Calculated properties

crystal  symmetry  system  theory  result
Sc2YO4  Cmcm, orthorhombic  neutral oxygen interstitial (O_i), 42-atom cell, from the pure elements  PBEsol  E_f -2.80 eV
MgNaCsO2  C2/c, monoclinic  (110) facet, 10.0 Å film  LDA  IP 2.70 eV
ordered W0.5Mo1.5C  P2, monoclinic  neutral molybdenum interstitial (Mo_i), 24-atom cell, from the pure elements  PET-OMat-S (machine-learned potential)  E_f 6.08 eV
Rh2SrSiGe  P4/nmm, tetragonal  (110) facet, 4.2 Å film  PET-OMat-S (machine-learned potential)  surface energy γ 0.97 J/m²
zirconium silicon sulfide (ZrSiS)  P4/nmm, tetragonal  antimony substituting for silicon (Sb_Si), 1 in 8  r2SCAN  a-axis lattice constant 3.601 Å; unit cell dimension c 8.104 Å; mean distance between the dopant and its 8 nearest neighbours 2.775 Å; per-atom volume change ΔV/V0 2.429 %
BeP2  P21/c  neutral Cu interstitial, 24-atom cell  SG4  theoretical width of the largest electronic gap close to EF 0.749 eV; theoretical energy gap between occupied and unoccupied states 0.000 eV
γ-titanium aluminide  P4/mmm, tetragonal  manganese substituting for aluminum (Mn_Al), 1 in 16  TM  density of states within about 0.4 eV of the Fermi energy 0.846 states/eV per atom
ordered W0.5Mo0.5Si  P4mm, tetragonal  hafnium substituting for molybdenum (Hf_Mo), 1 in 8  r2SCAN+rVV10  ΔE_sub 0.59 eV